Simulation summary

Task: estimate the r²SCAN with HSE06 band edges result for a substitutional Se impurity at the As site in MgAs4 [P4_12_12] (crystallographic site 8b, atomic coordinates (0.02, 0.9, 0.13)).
Answer: N_unpaired (q = +1) 0.00, N_unpaired (q = 0) 1 and N_unpaired (q = -1) 0.00

Q: What does r²SCAN+rVV10 with HSE06 band edges give for antisite Te on the Zn sublattice in Zn2CdTe3 [Cc] (at (0.0, 0.42, 0.0), Wyckoff 4a)?
A: The N_unpaired (q = +2) is 0.00, the N_unpaired (q = +1) is 1, the N_unpaired (q = 0) is 0.00, the N_unpaired (q = -1) is 1 and the N_unpaired (q = -2) is 0.00.

Q: What does r²SCAN+rVV10 with HSE06 band edges give for In vacancy in CuInTe2 [I-42d] (remark: further charges may be stable)?
A: The N_unpaired (q = -2) is 1 and the N_unpaired (q = -3) is 0.00.

Q: What does r²SCAN with HSE06 band edges give for a Zn vacancy in PtZnBa3O6 [R-3c] (remark: further charges may be stable)?
A: The N_unpaired (q = 0) is 2, the N_unpaired (q = -1) is 1 and the N_unpaired (q = -2) is 0.00.

Task: estimate the r²SCAN with HSE06 band edges result for interstitial O in Ca5B3O9F [Cm].
Answer: N_unpaired (q = +1) 1, N_unpaired (q = 0) 0.00 and N_unpaired (q = -2) 0.00

Q: What does r²SCAN with HSE06 band edges give for interstitial N in cubic InN (remark: further charges may be stable)?
A: The N_unpaired (q = +2) is 1 and the N_unpaired (q = +1) is 2.

Q: What does r²SCAN with HSE06 band edges give for a substitutional Zr impurity at the Y site in tetragonal YOF?
A: The N_unpaired (q = +1) is 0.00, the N_unpaired (q = 0) is 1 and the N_unpaired (q = -1) is 0.00.

Q: What does r²SCAN with HSE06 band edges give for Si vacancy in Zn2GeSiN4 [I-4] (remark: further charges may be stable)?
A: The N_unpaired (q = +4) is 0.00, the N_unpaired (q = +3) is 1, the N_unpaired (q = +2) is 0.00, the N_unpaired (q = +1) is 1, the N_unpaired (q = 0) is 0.00 and the N_unpaired (q = -2) is 2.

Task: estimate the r²SCAN+rVV10 with HSE06 band edges result for interstitial Y in YPSe3S [P-1] (remark: further charges may be stable).
Answer: N_unpaired (q = +3) 0.00, N_unpaired (q = +1) 0.00 and N_unpaired (q = 0) 1

Q: What does r²SCAN+rVV10 with HSE06 band edges give for Cl on O's site in WO2Cl2 [Pmc21] (site 2a at 0 0.49 0.48) (remark: further charges may be stable)?
A: The N_unpaired (q = +1) is 0.00 and the N_unpaired (q = 0) is 1.

Task: estimate the r²SCAN+rVV10 with HSE06 band edges result for antisite Hg on the P sublattice in HgNa4P2 [R-3m] (remark: further charges may be stable).
Answer: N_unpaired (q = +1) 0.00 and N_unpaired (q = 0) 1

Task: estimate the r²SCAN with HSE06 band edges result for Ag vacancy in La3AgSiSe7 [P63].
Answer: N_unpaired (q = 0) 1 and N_unpaired (q = -1) 0.00